DFT results

Task: estimate the r²SCAN result for O vacancy in a-InGaZnO4 (independent structural model 6 with 168 atoms) (remark: a learned potential made the glass; not checked against measurements).
Answer: mean energy over all O sites, relative to the most stable form found (charge +2, each only locally relaxed) 1.38 eV and standard deviation of the energy over all O sites (charge +2, each only locally relaxed) 0.75 eV

Task: estimate the r²SCAN result for interstitial H in amorphous In-Ga-Zn oxide (In:Ga:Zn = 1:1:4) (156-atom sample no. 5) (remark: a learned potential made the glass; not checked against measurements).
Answer: mean energy over all O sites, relative to the most stable form found (charge +1) 0.75 eV and standard deviation of the energy over all O sites (charge +1) 0.36 eV

Task: estimate the r²SCAN result for oxygen vacancy (V_O) in amorphous indium gallium zinc oxide with In:Ga:Zn = 10:1:1 (independent structural model 6 with 177 atoms) (remark: a learned potential made the glass; not checked against measurements).
Answer: mean energy over all O sites, relative to the most stable form found (charge +2, each only locally relaxed) 1.42 eV and standard deviation of the energy over all O sites (charge +2, each only locally relaxed) 0.65 eV

Task: estimate the r²SCAN result for oxygen vacancy (V_O) in amorphous indium gallium zinc oxide with In:Ga:Zn = 4:2:3 (independent structural model 3 with 168 atoms) (remark: a learned potential made the glass; not checked against measurements).
Answer: mean energy over all O sites, relative to the most stable form found (charge +2, each only locally relaxed) 1.56 eV and standard deviation of the energy over all O sites (charge +2, each only locally relaxed) 0.77 eV

Task: estimate the r²SCAN result for oxygen vacancy (V_O) in amorphous indium gallium zinc oxide with In:Ga:Zn = 3:1:2 (independent structural model 4 with 168 atoms) (remark: a learned potential made the glass; not checked against measurements).
Answer: mean energy over all O sites, relative to the most stable form found (charge +2, each only locally relaxed) 1.55 eV and standard deviation of the energy over all O sites (charge +2, each only locally relaxed) 0.51 eV

Q: What does r²SCAN give for amorphous indium zinc oxide (In:Zn = 1:5 in atomic ratio) with interstitial hydrogen (independent structural model 4 with 150 atoms) (remark: a learned potential made the glass; not checked against measurements)?
A: The mean energy over all O sites, relative to the most stable form found (charge +1) is 0.67 eV and the standard deviation of the energy over all O sites (charge +1) is 0.37 eV.

Task: estimate the r²SCAN result for H_i in a-In-Ga-Zn-O (In:Ga:Zn = 1:4:1) (independent structural model 2 with 174 atoms) (remark: a learned potential made the glass; not checked against measurements).
Answer: mean energy over all O sites, relative to the most stable form found (charge +1) 0.81 eV and standard deviation of the energy over all O sites (charge +1) 0.36 eV

Q: What does r²SCAN give for an O vacancy in amorphous In-Ga oxide (In:Ga = 2:1) (180-atom sample no. 4) (remark: a learned potential made the glass; not checked against measurements)?
A: The mean energy over all O sites, relative to the most stable form found (charge +2, each only locally relaxed) is 1.67 eV and the standard deviation of the energy over all O sites (charge +2, each only locally relaxed) is 0.63 eV.

Q: What does r²SCAN give for interstitial H in amorphous In-Ga-Zn oxide (In:Ga:Zn = 2:1:3) (162-atom sample no. 6) (remark: a learned potential made the glass; not checked against measurements)?
A: The mean energy over all O sites, relative to the most stable form found (charge +1) is 1.06 eV and the standard deviation of the energy over all O sites (charge +1) is 0.38 eV.

Task: estimate the r²SCAN result for O-vacancy defect in an a-Ga-Zn-O film composition of Ga:Zn = 1:5 (atomic) (independent structural model 1 with 150 atoms) (remark: a learned potential made the glass; not checked against measurements).
Answer: mean energy over all O sites, relative to the most stable form found (charge +2, each only locally relaxed) 1.63 eV and standard deviation of the energy over all O sites (charge +2, each only locally relaxed) 0.58 eV

Task: estimate the r²SCAN result for an O vacancy in amorphous In-Ga-Zn oxide (In:Ga:Zn = 2:1:1) (171-atom sample no. 1) (remark: a learned potential made the glass; not checked against measurements).
Answer: mean energy over all O sites, relative to the most stable form found (charge +2, each only locally relaxed) 1.51 eV and standard deviation of the energy over all O sites (charge +2, each only locally relaxed) 0.61 eV

Task: estimate the r²SCAN result for oxygen vacancy (V_O) in amorphous indium gallium zinc oxide with In:Ga:Zn = 1:1:2 (independent structural model 8 with 162 atoms) (remark: a learned potential made the glass; not checked against measurements).
Answer: mean energy over all O sites, relative to the most stable form found (charge +2, each only locally relaxed) 1.69 eV and standard deviation of the energy over all O sites (charge +2, each only locally relaxed) 0.71 eV